First-principles data

| crystal | space group | functional | result |
|---|---|---|---|
| Pt₃Nb | Pm-3m, #221 | PBEsol+DMFT | maximum dynamically screened moment of a d shell in the paramagnetic state 0.354 μ_B; maximum instantaneous local moment of a d shell 1.742 μ_B; quasiparticle mass renormalization 1.169 |
| InVSbF₆ | P3, #143 | PBEsol+DMFT | maximum dynamically screened moment of a d shell in the paramagnetic state 2.971 μ_B; maximum instantaneous local moment of a d shell 3.005 μ_B |
| MnO | Cmc21 | PBEsol+DMFT | maximum dynamically screened moment of a d shell in the paramagnetic state 4.819 μ_B; maximum instantaneous local moment of a d shell 4.837 μ_B |
| ordered Zr₀.₅Ti₀.₅N | P-3m1, #164 | PBEsol+DMFT | maximum dynamically screened moment of a d shell in the paramagnetic state 0.077 μ_B; maximum instantaneous local moment of a d shell 1.409 μ_B; quasiparticle mass renormalization 1.081 |